Calculated properties

Compound & Symmetry & System & lab value & Method & Remark & Result \\
\hline
ZnSnSSe & P6_3mc & in the HgZnSSe lattice & - & HSE06 & - & average nearest-neighbor distance 2.395 angstrom; Sn-site bond length averaged over the 4 nearest neighbours 2.683 angstrom \\
CdAl2O4 & P-42m & - & - & optB88-vdW & - & m_e* 0.35 m_0 \\
B2 magnesium monoxide & - & - & MgO (periclase, Fm-3m): bulk modulus = 162 GPa (298 K) & AFQMC & - & bulk modulus 166 GPa \\
W4Mo3 & I4/mmm & +1% uniaxial strain along [110] & - & EAM (force field) & - & strain-induced change in total energy 1.782 meV/atom; σ_uniaxial (tensile > 0) 3.609 GPa \\
InAsSSe2 & P3m1 & - & - & r2SCAN+rVV10 & doubtful & directional harmonic mean hole mass ⟨1/m_h*⟩⁻¹ 0.561 m_0 \\
Ga3CdZn2Sr3Ba3 & Imm2 & - & - & PBEsol & - & density of states within about 0.4 eV of the Fermi energy 0.704 states/eV per atom \\
Cu4PbCdO6 & Pmm2 & - & - & SevenNet-0 (machine-learned potential) & - & lowest zone-centre optic mode frequency (negative when imaginary) 38.73 1/cm \\
VGeO4 & I4_1md & - & - & SOGGA11 & - & magnetic moment 0.17 μ_B/atom \\